Simulation summary

At the HSE06+D3 level, C6Cl2N2S4 (P21/c) (+1.2% biaxial strain in the (001) plane) shows a calculated smallest direct gap of 1.588 eV and a hole mass (harmonic mean over directions) of 4.181 m_e. At the DFT (LDA) level, BaSrPCl (R3m) shows a calculated smallest direct gap of 1.253 eV.